DFT results

Sn(110) [I4₁/amd]/MnBi(101̄0) [P6₃/mmc] interface; r²SCAN+rVV10; work of separation: 1.04 J/m²; shortest distance across: 2.84 Å; contact potential: 0.173 eV